Simulation summary

Task: estimate the harmonic transition-state theory on RPBE//rev-vdW-DF2 result for cyclo[C(CH)CCCCHCH](ads) + O(ads) → cyclo[C(C)CCCCHCH](ads) + OH(ads) on Ru(10-15).
Answer: common logarithm of the rate constant of the forward reaction in s⁻¹ per site, at 200 °C and unit coverages -4.6, common logarithm of the rate constant of the forward reaction in s⁻¹ per site, at 300 °C and unit coverages -1.5, common logarithm of the rate constant of the forward reaction in s⁻¹ per site, at 400 °C and unit coverages 0.7 and base-10 logarithm of the per-site reverse rate constant in s⁻¹ at 300 °C and unit coverages 1.9

Q: What does harmonic transition-state theory on rev-vdW-DF2 give for the reaction MoCl* → Mo* + Cl* on Mo(321) precovered with 7.2 Cl per nm² (periodic surface cell of 1.11 square nanometres) (remark: this method missed its lab check on clean surfaces' barriers; the layer rearranges into a higher form than its reference, and a lower one may exist; an adsorbed state may be short-lived; the barrier may be far too high, as the path may not begin at the reactant's lowest pose; the saddle has no imaginary mode on a rigid slab; may be too fast, as any rise to the separated fragments isn't counted)?
A: The log10 of the rate constant of the forward reaction in s⁻¹ at 200 °C is 2.5, the log10 of the rate constant of the forward reaction in s⁻¹ at 300 °C is 4.3 and the log10 of the rate constant of the forward reaction in s⁻¹ at 400 °C is 5.5.

Task: estimate the harmonic transition-state theory on optB88-vdW//rev-vdW-DF2 result for acetylacetone dissociation (Hacac* → acac* + H*) on Rh(111) (Hacac: acetylacetone (enol), acac: acetylacetonate) (remark: the same calculation in rev-vdW-DF2 missed its lab check on barriers).
Answer: log10 of the rate constant of the forward reaction in s⁻¹ at 200 °C 6.0, log10 of the rate constant of the forward reaction in s⁻¹ at 300 °C 7.3, log10 of the rate constant of the forward reaction in s⁻¹ at 400 °C 8.1, base-10 logarithm of the per-site reverse rate constant in s⁻¹ at 300 °C and unit coverages 4.9 and log10 of the reaction probability per gas-surface collision at 300 °C 0.0

Task: estimate the harmonic transition-state theory on optB88-vdW//rev-vdW-DF2 result for the reaction Ir(MeCp)(cod)* → Ir(cyclo[C(CH2)CHCHCHCH])(cod)* + H* on Ir(111) (cod: 1,5-cyclooctadiene) (remark: the same calculation in rev-vdW-DF2 missed its lab check on barriers).
Answer: log10 of the rate constant of the forward reaction in s⁻¹ at 200 °C 5.8, log10 of the rate constant of the forward reaction in s⁻¹ at 300 °C 7.1, log10 of the rate constant of the forward reaction in s⁻¹ at 400 °C 8.0, base-10 logarithm of the per-site reverse rate constant in s⁻¹ at 300 °C and unit coverages -15.1 and log10 of the reaction probability per gas-surface collision at 300 °C 0.0

Task: estimate the harmonic transition-state theory on optB88-vdW//rev-vdW-DF2 result for decomposition of adsorbed SiHCH3 to adsorbed CH3 and adsorbed SiH on the Co(0001) surface (remark: the same calculation in rev-vdW-DF2 missed its lab check on barriers).
Answer: log10 of the rate constant of the forward reaction in s⁻¹ at 200 °C 0.5, log10 of the rate constant of the forward reaction in s⁻¹ at 300 °C 2.5, log10 of the rate constant of the forward reaction in s⁻¹ at 400 °C 3.9 and base-10 logarithm of the per-site reverse rate constant in s⁻¹ at 300 °C and unit coverages 7.5

Task: estimate the harmonic transition-state theory on rev-vdW-DF2 result for the surface step Al(CH3)2ClI* + ScI2* → Al(CH3)ClI* + Sc(CH3)I2* on the Al/Sc-terminated (111) face of Al3Sc (remark: this method missed its lab check on barriers; close to its periodic image, so may depend on the cell's size; the barrier may be too low, as DFT didn't follow the whole path; a lower minimum lies just before the saddle; only an estimate, as no saddle converged).
Answer: common logarithm of the rate constant of the forward reaction in s⁻¹ per site, at 200 °C and unit coverages 1.4, common logarithm of the rate constant of the forward reaction in s⁻¹ per site, at 300 °C and unit coverages 3.4 and common logarithm of the rate constant of the forward reaction in s⁻¹ per site, at 400 °C and unit coverages 4.8